| compound | space group | system | theory | remark | ω_max(Γ) [cm^-1] |
|---|---|---|---|---|---|
| ordered Sn0.5Ge0.5O2 | Cmmm, no. 65 | -1.5% (010) biaxial strain | DFT (PBE) | without LO-TO splitting | 778 |